First-principles data

LAK on r2SCAN geometries gives an H atom (neighbours Zn at 1.74 Å (which has 4 O), In at 2.12 Å (4 O); nearest O at 2.25 and 2.40 Å; H at 2.13 Å) with the most spin in its sphere at an O vacancy holding two H (charge +1; as two H on metals; the missing O was bonded to 2 In, 1 Ga and 1 Zn; nearest metals In at 2.1 Å, Zn at 2.2 Å, Ga at 2.3 Å, In at 2.7 Å and Zn at 3.1 Å) in InGaZnO<sub>4</sub> with an amorphous structure (remark: a learned potential made the glass; the structure isn't a minimum in HSE06; this form is never the stable one in HSE06) an integrated s spin density within the atom's PAW sphere of 0.222 electrons.

HSE06 on r2SCAN geometries predicts that a Zn atom (neighbours O at 2.03, 2.03, 2.07, 2.19 and 2.23 Å; H at 1.78 Å; nearest metal In at 3.13 Å; 1.78 Å from the defect) at interstitial H (charge 0; as H on metal; nearest metals Zn at 1.8 Å, Ga at 2.7 Å, Zn at 2.9 Å, In at 2.9 Å and In at 3.2 Å) in amorphous In-Ga-Zn oxide (In:Ga:Zn = 1:1:2) (remark: a learned potential made the glass; the structure isn't a minimum in HSE06; this form is never the stable one in HSE06) has an integrated s spin density within the atom's PAW sphere of 0.004 electrons, a p component of the local spin magnetization in the PAW sphere of 0.021 electrons and a d-orbital spin population in the atom's PAW sphere of 0.049 electrons.

r2SCAN predicts that an In atom (neighbours O at 2.13, 2.16, 2.17 and 2.37 Å; nearest metal Ga at 3.19 Å; 2.07 Å from the defect) with the most spin in its sphere at an O vacancy (charge +1; the missing O was bonded to 1 In and 2 Ga; nearest metals In at 2.1 Å, Ga at 2.1 Å, Ga at 2.8 Å, Ga at 3.2 Å and Ga at 3.3 Å) in amorphous multicomponent oxide with In, Ga and Zn cations in a mole ratio of 1:3:2 (remark: a learned potential made the glass; it may ionize in a larger cell; this form is never the stable one in HSE06) has an integrated s spin density within the atom's PAW sphere of 0.151 electrons, a p component of the local spin magnetization in the PAW sphere of 0.045 electrons and a d-orbital spin population in the atom's PAW sphere of 0.002 electrons.

r2SCAN gives an O atom (neighbours Ga at 1.79 Å (which has 3 O), Ga at 1.82 Å (4 O), Zn at 2.08 Å (5 O); 3.11 Å from the defect) at an O vacancy holding one H (charge 0; as H on metal; the missing O was bonded to 2 Ga and 1 Zn; nearest metals Ga at 1.8 Å, Ga at 2.0 Å, Zn at 2.4 Å, Ga at 3.1 Å and Ga at 3.1 Å) in amorphous gallium zinc oxide with an atomic Ga:Zn ratio of 5:1 (remark: a learned potential made the glass; this form is never the stable one in HSE06) an integrated s spin density within the atom's PAW sphere of 0.001 electrons and a p component of the local spin magnetization in the PAW sphere of 0.062 electrons.

HSE06 on r2SCAN geometries predicts that a Ga atom (neighbours O at 1.87, 1.92, 1.92, 1.94 and 1.96 Å; nearest metal Ga at 2.84 Å; 4.3 Å from the defect) at interstitial H (charge 0; as a hydroxyl; nearest metals Ga at 2.1 Å, Ga at 2.4 Å, Ga at 2.6 Å, Ga at 2.9 Å and Ga at 3.4 Å) in Ga<sub>2</sub>O<sub>3</sub> with an amorphous structure (remark: a learned potential made the glass; this form is never the stable one in HSE06) has an integrated s spin density within the atom's PAW sphere of 0.002 electrons, a p component of the local spin magnetization in the PAW sphere of 0.000 electrons and a d-orbital spin population in the atom's PAW sphere of 0.001 electrons.

r2SCAN gives an O atom (neighbours Ga at 1.88 Å (which has 4 O), Zn at 2.00 Å (3 O), Zn at 2.05 Å (4 O), Zn at 2.38 Å (5 O); 2.46 Å from the defect) at an O vacancy (charge +1; the missing O was bonded to 1 Ga and 3 Zn; nearest metals Zn at 1.7 Å, Zn at 1.9 Å, Zn at 2.2 Å, Zn at 2.9 Å and Ga at 2.9 Å) in amorphous multicomponent oxide with In, Ga and Zn cations in a mole ratio of 1:3:6 (remark: a learned potential made the glass; this form is never the stable one in HSE06) an integrated s spin density within the atom's PAW sphere of 0.004 electrons and a p component of the local spin magnetization in the PAW sphere of 0.029 electrons.

LAK on r2SCAN geometries gives a Zn atom (neighbours O at 1.89, 1.96 and 2.03 Å; nearest metal Zn at 2.86 Å; 1.92 Å from the defect) at an O vacancy (charge +1; the missing O was bonded to 1 Ga and 3 Zn; nearest metals Zn at 1.6 Å, Zn at 1.9 Å, Zn at 2.2 Å, Ga at 3.2 Å and Zn at 3.2 Å) in amorphous gallium zinc oxide with an atomic Ga:Zn ratio of 1:2 (remark: a learned potential made the glass; this form is never the stable one in HSE06) an integrated s spin density within the atom's PAW sphere of 0.032 electrons, a p component of the local spin magnetization in the PAW sphere of 0.040 electrons and a d-orbital spin population in the atom's PAW sphere of 0.013 electrons.

LAK on r2SCAN geometries gives an H atom (neighbours In at 2.03 Å (which has 5 O); nearest O at 2.65 and 2.72 Å; H at 0.930 Å) at an O vacancy holding two H (charge +1; as H2; the missing O was bonded to 2 In, 1 Ga and 1 Zn; nearest metals Zn at 2.3 Å, In at 2.3 Å, In at 2.5 Å, Ga at 2.5 Å and In at 3.3 Å) in amorphous multicomponent oxide with In, Ga and Zn cations in a mole ratio of 1:2:1 (remark: a learned potential made the glass; this form is never the stable one in HSE06) an integrated s spin density within the atom's PAW sphere of 0.060 electrons.

LAK on r2SCAN geometries gives an In atom (neighbours O at 2.06, 2.16, 2.17, 2.26, 2.32 and 2.55 Å; nearest metal Zn at 3.23 Å; 5.55 Å from the defect) at an O vacancy (charge +1; the missing O was bonded to 1 In, 1 Ga and 1 Zn; nearest metals In at 2.1 Å, Zn at 2.2 Å, Ga at 2.5 Å, Zn at 3.4 Å and Zn at 3.5 Å) in amorphous multicomponent oxide with In, Ga and Zn cations in a mole ratio of 2:1:2 (remark: a learned potential made the glass; it may ionize in a larger cell; this form is never the stable one in HSE06) an integrated s spin density within the atom's PAW sphere of 0.003 electrons, a p component of the local spin magnetization in the PAW sphere of 0.001 electrons and a d-orbital spin population in the atom's PAW sphere of 0.001 electrons.

LAK on r2SCAN geometries predicts that a Zn atom (neighbours O at 1.87, 1.91, 1.98 and 2.01 Å; nearest metal Zn at 2.77 Å; 3.29 Å from the defect) at interstitial H (charge 0; as H on metal; nearest metals Zn at 1.7 Å, Zn at 1.8 Å, Zn at 2.1 Å, Zn at 3.0 Å and Zn at 3.1 Å) in amorphous In-Zn oxide (In:Zn = 1:5) (remark: a learned potential made the glass; the structure isn't a minimum in HSE06; this form is never the stable one in HSE06) has an integrated s spin density within the atom's PAW sphere of -0.002 electrons, a p component of the local spin magnetization in the PAW sphere of -0.002 electrons and a d-orbital spin population in the atom's PAW sphere of 0.012 electrons.

LAK on r2SCAN geometries predicts that an O atom (neighbours Zn at 1.99 Å (which has 4 O), In at 2.06 Å (4 O), In at 2.18 Å (6 O), In at 2.18 Å (6 O); 3.22 Å from the defect) at an O vacancy (charge +1; the missing O was bonded to 3 In and 1 Zn; nearest metals Zn at 2.0 Å, In at 2.1 Å, In at 2.6 Å, In at 3.1 Å and Zn at 3.6 Å) in amorphous In-Ga-Zn oxide (In:Ga:Zn = 4:2:3) (remark: a learned potential made the glass; it may ionize in a larger cell; this form is never the stable one in HSE06) has an integrated s spin density within the atom's PAW sphere of 0.004 electrons and a p component of the local spin magnetization in the PAW sphere of 0.037 electrons.

r2SCAN gives an O atom (neighbours Zn at 1.92 Å (which has 4 O), Ga at 2.12 Å (4 O), In at 2.15 Å (6 O), In at 2.25 Å (6 O); 2.8 Å from the defect) at an O vacancy (charge +1; the missing O was bonded to 1 In and 2 Ga; nearest metals Ga at 1.9 Å, In at 2.6 Å, Ga at 2.8 Å, In at 3.2 Å and Ga at 3.5 Å) in amorphous multicomponent oxide with In, Ga and Zn cations in a mole ratio of 2:3:1 (remark: a learned potential made the glass; it may ionize in a larger cell; this form is never the stable one in HSE06) an integrated s spin density within the atom's PAW sphere of 0.009 electrons and a p component of the local spin magnetization in the PAW sphere of 0.023 electrons.

LAK on r2SCAN geometries predicts that a Ga atom (neighbours O at 1.83, 1.91 and 1.91 Å; nearest metal Ga at 3.04 Å; 1.8 Å from the defect) with the most spin in its sphere at an O vacancy (charge +1; the missing O was bonded to 3 Ga; nearest metals Ga at 1.8 Å, Ga at 1.8 Å, Ga at 2.1 Å, Ga at 3.6 Å and Ga at 3.7 Å) in amorphous indium gallium oxide with an atomic In:Ga ratio of 1:5 (remark: a learned potential made the glass; this form is never the stable one in HSE06) has an integrated s spin density within the atom's PAW sphere of 0.127 electrons, a p component of the local spin magnetization in the PAW sphere of 0.100 electrons and a d-orbital spin population in the atom's PAW sphere of 0.008 electrons.

HSE06 on r2SCAN geometries gives an In atom (neighbours O at 2.11, 2.13, 2.14, 2.22 and 2.27 Å; H at 1.98 Å; nearest metal Zn at 3.15 Å; 1.98 Å from the defect) at interstitial H (charge 0; as H on metal; nearest metals Zn at 1.7 Å, In at 2.0 Å, Zn at 2.7 Å, In at 2.8 Å and Zn at 3.2 Å) in amorphous multicomponent oxide with In, Ga and Zn cations in a mole ratio of 1:1:4 (remark: a learned potential made the glass; the structure isn't a minimum in HSE06; this form is never the stable one in HSE06) an integrated s spin density within the atom's PAW sphere of -0.013 electrons, a p component of the local spin magnetization in the PAW sphere of -0.004 electrons and a d-orbital spin population in the atom's PAW sphere of 0.019 electrons.

r2SCAN gives a Ga atom (neighbours O at 1.82, 1.84, 1.86 and 1.90 Å; nearest metal Zn at 2.82 Å; 3.23 Å from the defect) at an O vacancy (charge +1; the missing O was bonded to 2 Ga and 1 Zn; nearest metals Zn at 1.6 Å, Ga at 1.7 Å, Ga at 2.7 Å, Ga at 3.2 Å and Ga at 3.5 Å) in amorphous gallium zinc oxide with an atomic Ga:Zn ratio of 2:1 (remark: a learned potential made the glass; this form is never the stable one in HSE06) an integrated s spin density within the atom's PAW sphere of -0.002 electrons, a p component of the local spin magnetization in the PAW sphere of -0.002 electrons and a d-orbital spin population in the atom's PAW sphere of 0.000 electrons.

r2SCAN predicts that an O atom (neighbours Zn at 1.95 Å (which has 3 O), Zn at 1.96 Å (4 O), Zn at 2.10 Å (4 O), Zn at 2.17 Å (5 O); 2.36 Å from the defect) at an O vacancy (charge +1; the missing O was bonded to 1 Ga and 2 Zn; nearest metals Zn at 1.5 Å, Zn at 1.8 Å, Ga at 2.9 Å, Zn at 3.0 Å and Zn at 3.5 Å) in amorphous Ga-Zn oxide (Ga:Zn = 1:5) (remark: a learned potential made the glass; it may ionize in a larger cell; this form is never the stable one in HSE06) has an integrated s spin density within the atom's PAW sphere of 0.007 electrons and a p component of the local spin magnetization in the PAW sphere of 0.056 electrons.